Within r²SCAN, Mg₂MnNi₃ (101̄0) [P6₃/mmc] (slab thickness = 8.4 Å) is found to have a net spin moment of 0.76 μB per atom.
Within MACE-MPA-0 (machine-learned potential), Cs₂ThCl₆ (111) [Fm3̄m] (slab thickness = 6.2 Å) is found to have a specific surface energy of 0.05 J m-2.
The neutral W vacancy in HfWCr₄ [F4̄3m] (24 atoms/cell) was studied in rSCAN, where its near-Fermi-level density of states (DOS, window half-width ≈ 0.4 eV) equals 0.849 states/eV per atom.
Cr2Pd4AgAu [I4/mmm] was studied in PET-OMat-S (machine-learned potential), where its bulk elastic modulus equals 124 GPa.
Within HSE, Li₄CuNBr₂ [Immm] is found to have a calculated max. energy gap near EF of 2.465 eV and a calculated ε(lowest unoccupied) − ε(highest occupied) of 2.465 eV.
Within DFT-LDA, Y₄Si₃GeO₁₄ [P2₁] is found to have an electron effective mass m* of 0.59 m_e.
Within r²SCAN+SOC, TiWN [I4₁md] is found to have a cell volume per atom of 11.9 Å^3/atom.
CuPbF₆ [R3̄] was studied in DFT-LDA, where its net spin moment equals 0.12 μB per atom.
Within GGA-PBEsol, the neutral Mg vacancy (next to 2 Al, 8 Mg and 2 Zn) in Mg₆ZnAl [C2/m] (32 atoms/cell) is found to have a near-Fermi-level density of states (DOS, window half-width ≈ 0.4 eV) of 0.403 states/eV per atom.
Zr3TiN4 [I4/mmm] was studied in GGA-PBEsol, where its near-Fermi-level density of states (DOS, window half-width ≈ 0.2 eV) equals 0.368 states/eV per atom.
Within PET-OMat-S (machine-learned potential), ZnW₂Cu₁₂ [C2/m] is found to have a transverse sound velocity vt of the polycrystalline aggregate of 2.127 km s⁻¹ and a θD from the mean sound velocity of 304.8 K.
Pt5S2Se3Te5 [P3m1] was studied in r²SCAN+D3(BJ), where its near-Fermi-level density of states (DOS, window half-width ≈ 0.4 eV) equals 0.306 states/eV per atom.
Na replacing Hf (site 3 of 3) in Hf₅Ti₂C₇ [P1̄] (on 1 of 10 sublattice sites) was studied in MS-PBEl (remark: doubtful: it includes the strain energy of another functional's geometry), where its substitution energy E_sub equals 7.23 eV.
Within HSE, a (110) surface slab of CoGaGe (~10 Å thick, indexed on the ordered crystal's axes) is found to have a work function φ of 4.71 eV.
Within HSEsol, Cs₂Te₃ [Immm] is found to have a calculated bandgap energy of 1.22 eV.
Within r²SCAN, S replacing N in Ta₂CN [Cmc2₁] (on 1 of 8 sublattice sites) is found to have a substitution energy E_sub of 1.15 eV.